{"formula": "amorphous In-Ga-O with In:Ga = 2:1", "case": "In atom (bonded to 6 O; 3.44 Å from the defect) at interstitial H (charge +1; as a hydroxyl; nearest metals In at 2.5 Å, In at 2.6 Å, Ga at 2.6 Å, In at 3.0 Å and In at 3.3 Å)", "xc": "LAK on r2SCAN geometries", "remark": "such values missed their lab check, which had only other elements; a learned potential made the glass", "¹¹⁵In NMR quadrupolar coupling parameter C_Q [MHz]": -386}
{"formula": "non-crystalline In–Ga–Zn oxide with [In]:[Ga]:[Zn] = 3:2:1", "case": "In atom (neighbours O at 2.14, 2.15, 2.16, 2.20, 2.45 and 2.51 Å; nearest metal In at 3.17 Å; 2.19 Å from the defect) at an O vacancy (charge +2; the missing O was bonded to 2 In, 1 Ga and 1 Zn; nearest metals Ga at 2.0 Å, In at 2.1 Å, Zn at 2.2 Å, In at 2.2 Å and In at 3.4 Å)", "xc": "DFT (r2SCAN)", "remark": "such values missed their lab check, which had only other elements; a learned potential made the glass", "¹¹⁵In NMR quadrupolar coupling parameter C_Q [MHz]": -183, "quadrupole asymmetry parameter η": 0.84}
{"formula": "amorphous In-Zn-O with In:Zn = 1:2", "case": "In atom (bonded to 5 O; 3.85 Å from the defect) at an O vacancy (charge 0; the missing O was bonded to 2 In and 1 Zn; nearest metals Zn at 1.6 Å, In at 1.7 Å, In at 1.8 Å, In at 3.3 Å and Zn at 3.6 Å)", "xc": "LAK on r2SCAN geometries", "remark": "such values missed their lab check, which had only other elements; a learned potential made the glass", "¹¹⁵In NMR quadrupolar coupling parameter C_Q [MHz]": 196}
{"formula": "amorphous In-Zn-O with In:Zn = 2:1", "case": "In atom (neighbours O at 2.05, 2.16, 2.16, 2.19 and 2.25 Å; nearest metal In at 3.02 Å; 2.42 Å from the defect) at an O vacancy (charge +2; the missing O was bonded to 2 In and 2 Zn; nearest metals Zn at 2.0 Å, In at 2.2 Å, Zn at 2.3 Å, In at 2.4 Å and In at 3.6 Å)", "xc": "HSE06 on r2SCAN geometries", "remark": "such values missed their lab check, which had only other elements; a learned potential made the glass; includes a lasting rearrangement of the glass; the sign means little, as η is near 1", "¹¹⁵In NMR quadrupolar coupling parameter C_Q [MHz]": -309, "quadrupole asymmetry parameter η": 0.95}
{"formula": "amorphous In-Ga-O with In:Ga = 3:1", "case": "In atom (bonded to 5 O at 2.08 to 2.19 Å), pristine structure from quench run 5", "xc": "DFT (r2SCAN)", "remark": "such values missed their lab check, which had only other elements; a learned potential made the glass", "¹¹⁵In NMR quadrupolar coupling parameter C_Q [MHz]": 214, "quadrupole asymmetry parameter η": 0.60}
{"formula": "amorphous InGaZnO4 of low density (5.53 g/cm³)", "case": "In atom (bonded to 6 O; 3.68 Å from the defect) at an O vacancy holding two H (charge 0; as two H on metals; the missing O was bonded to 3 In and 1 Ga; nearest metals Ga at 1.9 Å, In at 2.3 Å, In at 2.4 Å, In at 2.8 Å and Zn at 3.3 Å)", "xc": "DFT (r2SCAN)", "remark": "such values missed their lab check, which had only other elements; a learned potential made the glass; includes a lasting rearrangement of the glass", "¹¹⁵In NMR quadrupolar coupling parameter C_Q [MHz]": -202, "quadrupole asymmetry parameter η": 0.54}
{"formula": "amorphous In-Ga-O with In:Ga = 1:2", "case": "In atom (bonded to 5 O at 2.06 to 2.21 Å), pristine structure from quench run 3", "xc": "HSE06 on r2SCAN geometries", "remark": "such values missed their lab check, which had only other elements; a learned potential made the glass", "¹¹⁵In NMR quadrupolar coupling parameter C_Q [MHz]": -124}
{"formula": "amorphous In-Ga-O with In:Ga = 1:1", "case": "In atom (bonded to 5 O; to 6 O without the defect; 2.53 Å from the defect) at an O vacancy (charge +2; the missing O was bonded to 1 In and 2 Ga; nearest metals Ga at 1.8 Å, Ga at 2.3 Å, In at 2.5 Å, In at 3.1 Å and In at 3.4 Å)", "xc": "HSE06 on r2SCAN geometries", "remark": "such values missed their lab check, which had only other elements; a learned potential made the glass", "¹¹⁵In NMR quadrupolar coupling parameter C_Q [MHz]": 100}
{"formula": "non-crystalline In–Ga–Zn oxide with [In]:[Ga]:[Zn] = 2:3:1", "case": "In atom (bonded to 6 O at 2.07 to 2.40 Å), pristine structure from quench run 3", "xc": "DFT (r2SCAN)", "remark": "such values missed their lab check, which had only other elements; a learned potential made the glass", "¹¹⁵In NMR quadrupolar coupling parameter C_Q [MHz]": -254, "quadrupole asymmetry parameter η": 0.16}
{"formula": "amorphous In-Ga-Zn oxide (In:Ga:Zn = 10:1:1)", "case": "In atom (bonded to 6 O; 3.97 Å from the defect) at interstitial H (charge +1; as a hydroxyl; nearest metals In at 2.7 Å, In at 2.7 Å, In at 2.7 Å, In at 3.2 Å and In at 3.2 Å)", "xc": "HSE06 on r2SCAN geometries", "remark": "such values missed their lab check, which had only other elements; a learned potential made the glass; the structure isn't a minimum in HSE06", "¹¹⁵In NMR quadrupolar coupling parameter C_Q [MHz]": 228}
{"formula": "amorphous In-Ga-Zn oxide (In:Ga:Zn = 1:1:4)", "case": "In atom (bonded to 5 O; to 6 O without the defect; 2.44 Å from the defect) at an O vacancy holding one H (charge +1; as H on metal; the missing O was bonded to 1 In and 3 Zn; nearest metals Zn at 1.8 Å, Zn at 1.8 Å, Zn at 2.0 Å, In at 2.4 Å and Ga at 3.6 Å)", "xc": "HSE06 on r2SCAN geometries", "remark": "such values missed their lab check, which had only other elements; a learned potential made the glass", "¹¹⁵In NMR quadrupolar coupling parameter C_Q [MHz]": -230}
{"formula": "amorphous In2O3", "case": "In atom (bonded to 6 O; 2.78 Å from the defect) at interstitial H (charge +1; as a hydroxyl; nearest metals In at 2.6 Å, In at 2.6 Å, In at 2.6 Å, In at 2.7 Å and In at 2.8 Å)", "xc": "DFT (r2SCAN)", "remark": "such values missed their lab check, which had only other elements; a learned potential made the glass", "¹¹⁵In NMR quadrupolar coupling parameter C_Q [MHz]": -242, "quadrupole asymmetry parameter η": 0.55}
{"formula": "amorphous In-Zn-O with In:Zn = 5:1", "case": "In atom (bonded to 5 O; 3.63 Å from the defect) at interstitial H (charge -1; as a hydroxyl; nearest metals In at 2.6 Å, In at 3.0 Å, In at 3.0 Å, In at 3.3 Å and In at 3.3 Å)", "xc": "HSE06 on r2SCAN geometries", "remark": "such values missed their lab check, which had only other elements; a learned potential made the glass; the structure isn't a minimum in HSE06; it may ionize in a larger cell; metals trap two of the electrons, and in HSE06 such forms are almost never as stable as charge +1; includes a lasting rearrangement of the glass", "¹¹⁵In NMR quadrupolar coupling parameter C_Q [MHz]": 233}
{"formula": "non-crystalline In–Ga–Zn oxide with [In]:[Ga]:[Zn] = 1:1:2", "case": "In atom (bonded to 6 O; 2.63 Å from the defect) at interstitial H (charge -1; as a hydroxyl; nearest metals Zn at 2.4 Å, In at 2.6 Å, In at 2.7 Å, Ga at 2.9 Å and Zn at 2.9 Å)", "xc": "DFT (r2SCAN)", "remark": "such values missed their lab check, which had only other elements; a learned potential made the glass; it may ionize in a larger cell; metals trap two of the electrons, and in HSE06 such forms are almost never as stable as charge +1; includes a lasting rearrangement of the glass; the sign means little, as η is near 1", "¹¹⁵In NMR quadrupolar coupling parameter C_Q [MHz]": -253, "quadrupole asymmetry parameter η": 0.90}
{"formula": "non-crystalline In–Ga–Zn oxide with [In]:[Ga]:[Zn] = 5:1:3", "case": "In atom (bonded to 5 O; 3.29 Å from the defect) at interstitial H (charge -1; as a hydroxyl; nearest metals Zn at 2.6 Å, Zn at 2.6 Å, In at 2.6 Å, In at 2.6 Å and Ga at 2.7 Å)", "xc": "HSE06 on r2SCAN geometries", "remark": "such values missed their lab check, which had only other elements; a learned potential made the glass; metals trap two of the electrons, and in HSE06 such forms are almost never as stable as charge +1; includes a lasting rearrangement of the glass", "¹¹⁵In NMR quadrupolar coupling parameter C_Q [MHz]": 148}
{"formula": "non-crystalline In–Ga–Zn oxide with [In]:[Ga]:[Zn] = 3:1:1", "case": "In atom (bonded to 6 O; 2.57 Å from the defect) at interstitial H (charge +1; as a hydroxyl; nearest metals In at 2.6 Å, In at 2.6 Å, In at 2.6 Å, Ga at 2.7 Å and In at 2.8 Å)", "xc": "DFT (r2SCAN)", "remark": "such values missed their lab check, which had only other elements; a learned potential made the glass; includes a lasting rearrangement of the glass", "¹¹⁵In NMR quadrupolar coupling parameter C_Q [MHz]": 242, "quadrupole asymmetry parameter η": 0.35}
{"formula": "amorphous In-Zn-O with In:Zn = 1:1", "case": "In atom (bonded to 5 O at 2.10 to 2.22 Å) (the higher in coupling of 2 such), pristine structure from quench run 7", "xc": "HSE06 on r2SCAN geometries", "remark": "such values missed their lab check, which had only other elements; a learned potential made the glass", "¹¹⁵In NMR quadrupolar coupling parameter C_Q [MHz]": 240}
{"formula": "non-crystalline In–Ga–Zn oxide with [In]:[Ga]:[Zn] = 1:2:1", "case": "In atom (bonded to 4 O; 3.60 Å from the defect) at interstitial H (charge -1; as H on metal; nearest metals Ga at 1.6 Å, Ga at 1.8 Å, Ga at 2.8 Å, In at 3.0 Å and Ga at 3.2 Å)", "xc": "DFT (r2SCAN)", "remark": "such values missed their lab check, which had only other elements; a learned potential made the glass; usually not the lowest form at this charge", "¹¹⁵In NMR quadrupolar coupling parameter C_Q [MHz]": -213, "quadrupole asymmetry parameter η": 0.55}
{"formula": "amorphous In-Zn-O with In:Zn = 1:3", "case": "In atom (bonded to 5 O; 3.09 Å from the defect) at interstitial H (charge +1; as a hydroxyl; nearest metals Zn at 2.4 Å, In at 2.5 Å, Zn at 2.5 Å, In at 2.6 Å and Zn at 3.0 Å)", "xc": "LAK on r2SCAN geometries", "remark": "such values missed their lab check, which had only other elements; a learned potential made the glass", "¹¹⁵In NMR quadrupolar coupling parameter C_Q [MHz]": -272}
{"formula": "amorphous In-Ga-Zn oxide (In:Ga:Zn = 2:1:2)", "case": "In atom (bonded to 5 O and 1 H; to 5 O without the defect; 2.22 Å from the defect) at interstitial H (charge -1; as H on metal; nearest metals In at 1.8 Å, In at 2.2 Å, Ga at 2.7 Å, Zn at 2.8 Å and Ga at 2.9 Å)", "xc": "DFT (r2SCAN)", "remark": "such values missed their lab check, which had only other elements; a learned potential made the glass; usually not the lowest form at this charge", "¹¹⁵In NMR quadrupolar coupling parameter C_Q [MHz]": -121, "quadrupole asymmetry parameter η": 0.87}
{"formula": "non-crystalline In–Ga–Zn oxide with [In]:[Ga]:[Zn] = 4:1:1", "case": "In atom (bonded to 6 O; 3.10 Å from the defect) at an O vacancy holding two H (charge +2; as one H on metal and a hydroxyl; the missing O was bonded to 3 In; nearest metals In at 2.1 Å, In at 2.1 Å, In at 2.2 Å, In at 3.0 Å and In at 3.5 Å)", "xc": "HSE06 on r2SCAN geometries", "remark": "such values missed their lab check, which had only other elements; a learned potential made the glass; the structure isn't a minimum in HSE06", "¹¹⁵In NMR quadrupolar coupling parameter C_Q [MHz]": 120}
{"formula": "non-crystalline In–Ga–Zn oxide with [In]:[Ga]:[Zn] = 2:1:3", "case": "In atom (bonded to 6 O; 2.81 Å from the defect) at interstitial H (charge -1; as a hydroxyl; nearest metals Zn at 2.3 Å, Zn at 2.4 Å, Zn at 2.5 Å, Zn at 2.6 Å and In at 2.8 Å)", "xc": "DFT (r2SCAN)", "remark": "such values missed their lab check, which had only other elements; a learned potential made the glass; metals trap two of the electrons, and in HSE06 such forms are almost never as stable as charge +1; includes a lasting rearrangement of the glass; the sign means little, as η is near 1", "¹¹⁵In NMR quadrupolar coupling parameter C_Q [MHz]": -142, "quadrupole asymmetry parameter η": 0.92}